{"formula": "Sc2MoC2", "sg": "C2/c", "xc": "PBEsol", "remark": "without LO-TO splitting", "top zone-centre optical mode [cm-1]": 714}
{"formula": "Mg2Pt", "sg": "C2/c", "xc": "PET-OMAD-S (machine-learned potential)", "K0 [GPa]": 87}